First-principles data

compound  symmetry  system  method  result
Tl6TeO12  R-3  at 600 K  DFT (r2SCAN)  κph 1.7 W/m·K; lattice thermal conductivity κ_pure of isotopically pure material 1.7 W/m·K; polycrystalline lattice thermal conductivity (100 nm grain size) 1.4 W/m·K; lattice thermal diffusivity 0.58 mm²/s; volumetric heat capacity at constant volume 2.87 MJ/(m³ K); specific-heat-weighted anharmonic phonon linewidth in percent of frequency 7.8
Cu2 S2 Se2 Si1 Zn1  Fmm2  at 600 kelvin  DFT (r2SCAN)  a-axis lattice thermal conductivity 2.6 W/m·K; κL along b 2.9 W/m·K; lattice part of the thermal conductivity along c 2.5 W/m·K
Al1 Te2 Y1  Pm  at 600 kelvin  r2SCAN+rVV10  κph 1.9 W/m·K; lattice thermal conductivity κ_pure of isotopically pure material 1.9 W/m·K; polycrystalline lattice thermal conductivity (100 nm grain size) 1.6 W/m·K; lattice thermal diffusivity 1.2 mm²/s; volumetric heat capacity at constant volume 1.55 MJ/(m³ K); specific-heat-weighted anharmonic phonon linewidth in percent of frequency 4.2
K2LiInBi2  Ibam  at 300 K  r2SCAN+rVV10  a-axis lattice thermal conductivity 1.4 W/m·K; κL along b 0.96 W/m·K; lattice part of the thermal conductivity along c 1.4 W/m·K